DFT results

r²SCAN+rVV10 run on hafnium titanium selenide HfTiSe4 (space group C2/m) finished: heat of formation = -1.42 eV per atom
SevenNet-0 (machine-learned potential) run on TaSiC2 (space group P6_3mc), neutral C vacancy defect (next to 3 Si and 1 Ta), vs. pure elements, 32 atoms/cell finished: E_form = 1.57 eV
rSCAN run on (100)-oriented beta-Ga2O3 surface (space group C2/m), 12.1 Å thin film finished: valence band maximum below the vacuum level = 7.49 eV
HSE06@PBE run on tin sulfide SnS2 (space group I-42d), (110) surface plane, 8.1 Å thin film finished: computed band-gap energy = 2.70 eV; vs expt.: bulk SnS2 (berndtite, P-3m1): band gap 2.1 eV
r²SCAN run on δ-WN finished: electronic DOS in a window of about ±0.2 eV centered on the Fermi energy = 0.502 states/eV per atom, average Fermi velocity = 7.198 10⁵ m/s
GGA-PBE run on rubidium iron telluride RbFeTe2 (space group C2/c), neutral Te vacancy defect, vs. pure elements, 32 atoms/cell finished: E_form = 1.53 eV
LDA run on cesium calcium hydride CsCaH3 (space group R-3m), substitutional Y impurity at the Ca site, at a (111) biaxial strain of -1% (ordered structure's axes), site fraction 1/7 finished: a = 6.256 Å, unit cell dimension c = 7.754 Å, mean dopant-site bond length (CN = 6) = 2.170 Å, relative change in volume per atom = -0.338 %
r²SCAN run on rock-salt YSe (space group Fm-3m), neutral H interstitial, 32-atom supercell finished: largest displacement of a host atom = 0.228 Å
GGA-PBE run on Hf2S3Te (space group P3m1), neutral O interstitial, 24-atom supercell (remark: doubtful: the average over energy may be far from the value at the Fermi level itself, and can even change the other way) finished: electronic DOS in a window of about ±0.4 eV centered on the Fermi energy = 0.171 states/eV per atom
optB88-vdW run on barium titanium niobium oxide Ba2TiNbO6 (space group P4/mmm), substitutional Cl impurity at the O site (next to 1 Nb and 1 Ti), Cl doping level: 16.7% finished: electronic DOS in a window of about ±0.4 eV centered on the Fermi energy = 0.304 states/eV per atom
GGA-PBEsol run on Cd4SSe2Te (space group P3m1), substitutional Hg impurity at the Cd site (next to 1 S and 3 Se), substitution level 1/16 finished: energy of substitution = 0.79 eV
GGA-PBEsol run on Ru-Ga compound Ru3Ga (space group P6_3/mmc) finished: computed band-gap energy = 0.00 eV
GGA-PBE run on WGeSi (space group I4mm), (110) surface, 9.3 Å film finished: E_surf = 1.92 J/m^2
PET-OMat-S (machine-learned potential) run on tantalum tungsten niobium carbide Ta5WNb2C6 (space group Pm) finished: Hill shear modulus = 106.1 GPa, VRH-averaged elastic modulus E = 281.1 GPa, largest normal-mode wavenumber at the simulation cell's Brillouin-zone center = 683.6 1/cm, energy of mixing ΔE_mix (reference states: Ta3NbC3 and W3NbC3, both in space group R3m) = 21.93 meV per atom, Poisson's ratio (Hill) = 0.325, longitudinal acoustic velocity (polycrystalline average) = 5.628 km s⁻¹
GGA-PBE run on InCu3O2 (space group P2), (100) surface, 13.7 Å film finished: mean NN distance = 1.935 Å, separation of the closest pair of atoms = 1.830 Å
GGA-PBEsol run on Mo8MnCoPt2Ni4 (space group I4/mmm) finished: electronic DOS in a window of about ±0.4 eV centered on the Fermi energy = 0.790 states/eV per atom, spin polarisation in the vicinity of the Fermi level = 4.40 %, Hill shear modulus = 127.0 GPa, VRH-averaged elastic modulus E = 330.3 GPa, largest local spin magnetic moment μ_spin = 0.993 μ_B, energy of mixing ΔE_mix (reference states: Mo4CoPtNi2 and Mo4MnPtNi2, both in space group P4/mmm) = -2.554 meV per atom
vdW-DF2 run on CsNiCl3 (space group P63/mmc) (remark: doubtful: it includes the strain energy of another functional's geometry) finished: heat of formation = -1.60 eV per atom
GGA-PBEsol run on Pt-Cd compound Pt3Cd (space group Pm-3m), neutral C interstitial, Pt-rich limit, 32-atom supercell finished: E_form = 0.84 eV
GGA-PBE run on tetragonal WSi2 (space group I4/mmm), neutral B interstitial, W-rich limit, 27-atom supercell (remark: doubtful: it includes the strain energy of another functional's geometry) finished: E_form = 3.48 eV
GGA-PBEsol run on (111)-oriented L12 Mg3Sn surface, 12.8 Å thin film finished: computed band-gap energy = 0.00 eV
rVV10 run on hafnium niobium nitride Hf2NbN3 (space group Immm) finished: electronic DOS in a window of about ±0.2 eV centered on the Fermi energy = 0.311 states/eV per atom
GGA-PBEsol run on Ge2BiSbTeSe4 (space group Cm) finished: theoretical density = 6.285 g/cm³, mean NN distance = 2.674 Å, a = 12.85 Å, b-axis length = 5.771 Å, unit cell dimension c = 9.110 Å, cell angle beta (conventional cell) = 134.0 degrees
rev-vdW-DF2 run on AlBCO (space group P3m1) finished: elastic stiffness constant C33 = 55.60 GPa, elastic stiffness constant C44 = 16.14 GPa
WC run on La-Cu-Al compound LaCuAl3 (space group I4mm) (remark: doubtful: it includes the strain energy of another functional's geometry) finished: heat of formation = -0.49 eV per atom